DFT results

With DFT-LDA, we obtain for RbAlHf2S5O (Amm2) (remark: doubtful: the cell and its end members may not have kept one structure) a mixing energy relative to RbAlHf2O6 and RbAlHf2S6 in the P4/mmm structure of -55.18 meV per atom.
With DFT-LDA, we obtain for RbAlHf2S4O2 (Cmmm) (remark: doubtful: the cell and its end members may not have kept one structure) a mixing energy relative to RbAlHf2O6 and RbAlHf2S6 in the P4/mmm structure of -21.60 meV per atom.